Calculated properties

[optB88-vdW//r2SCAN+rVV10] amorphous HfO₂ with 6.7 OH/nm², reaction HfCp2Cl2 → Hf(C5H5)2Cl* + Cl* (HfCp2Cl2 = dichlorobis(cyclopentadienyl)hafnium), A = 1.19 nm² per cell (remark: r2SCAN+rVV10 missed its lab check on barriers; a lower path may exist; one patch of a glass that a learned potential made): activation energy from the adsorbed state = 0.70 eV, ΔE_TS (vs. separated reactants) = -0.80 eV